First-principles data

We ran r²SCAN on Lu on Hf's site next to interstitial Li in monoclinic HfO2 in P21/c (charge 0) (remark: such values missed their lab check) and found that its initial-state O 1s core-level binding-energy shift relative to the perfect crystal, averaged over 2 atoms 1.6 Å from the defect center is -0.15 eV, its initial-state O 1s BE shift vs. pristine bulk (one atom, 2.4 Å from defect center) is -0.21 eV, its initial-state O 1s BE shift vs. pristine bulk (one atom, 2.6 Å from defect center) is -0.20 eV, its initial-state O 1s BE shift vs. pristine bulk (one atom, 2.7 Å from defect center) is -0.23 eV, its initial-state O 1s core-level binding-energy shift relative to the perfect crystal, averaged over 2 atoms 2.8 Å from the defect center is 0.10 eV and its initial-state O 1s BE shift vs. pristine bulk (one atom, 3.2 Å from defect center) is 0.00 eV.
When the Ti(Zr)-N(O) complex in baddeleyite (ZrO2) (q = -1, 4-fold coordinated O site, host O–Zr bond lengths 2.15–2.27 Å) is calculated with r²SCAN (remark: such values missed their lab check), the initial-state O 1s BE shift vs. pristine bulk (one atom, 3.2 Å from defect center) is -0.15 eV, the initial-state O 1s core-level binding-energy shift relative to the perfect crystal, averaged over 2 atoms 3.4 Å from the defect center is -0.18 eV, the initial-state O 1s BE shift vs. pristine bulk (one atom, 3.5 Å from defect center) is -0.16 eV, the initial-state O 1s BE shift vs. pristine bulk (one atom, 3.7 Å from defect center) is -0.15 eV and the initial-state O 1s BE shift vs. pristine bulk (one atom, 4.7 Å from defect center) is -0.28 eV.